Calculated properties

Calculations on the band of the antisymmetric deformation of CH3 bonded to N (the higher in wavenumber of 2 such; 3 modes per cell) at the reacting site after the step Si-H* + Hf(NEtMe)4 → Si-Hf(NEtMe)3* + HNEtMe on hydrogen-terminated Si0.5Ge0.5(100) (2×1 reconstruction, one hydrogen atom at each end of every dimer) (simulation cell of 1.2 nm²) with DFT-PBEsol (remark: one random arrangement of the alloy; the product may have lower forms) yield a harmonic wavenumber (intensity-weighted mean) of 1430 cm-1.
With DFT-HSE06, we obtain for the complex formed by hafnium-site titanium and oxygen-site fluorine in ferroelectric orthorhombic HfO2 (charge -1, spin 1, on the O site with 3 Hf at a mean 2.10 Å, about C1 symmetry, nucleus: Hf with 7 O at 2.06 to 2.22 Å, 3.37 Å from the atom with the most spin) (remark: hardly checked against measurements for such a metal; the electron may be partly the host's own; the isotropic part lacks core polarization) a principal ¹⁷⁷Hf hyperfine value (smallest in size) of 3.90 MHz, a principal ¹⁷⁷Hf hyperfine value (middle in size) of 4.31 MHz and a principal ¹⁷⁷Hf hyperfine value (largest in size) of 4.36 MHz.
Calculations on an In atom (bonded to 5 O; 2.69 Å from the defect) at interstitial H (charge +1; as a hydroxyl; nearest metals Zn at 2.3 Å, Zn at 2.3 Å, In at 2.5 Å, In at 2.6 Å and In at 2.7 Å) in a-InZnO (In:Zn = 5:1) with DFT-r2SCAN (remark: such values missed their lab check, which had only other elements; a learned potential made the glass) yield a quadrupole coupling C_Q of ¹¹⁵In of -161 MHz and a field-gradient asymmetry η of 0.77.
Calculations on S diffusion along the Σ7 (21-30)[0001] symmetric tilt grain boundary in hcp Ru with DFT-PBEsol (remark: the same calculation in r2SCAN missed its lab check) yield an energy of the substitutional S above the most stable state of S there of 0.00 eV, an energy of the pair of substitutional S and a vacancy on Ru sites above the most stable state of S there of 0.82 eV and an energy of the S interstitial or interstitialcy above the most stable state of S there of 0.24 eV.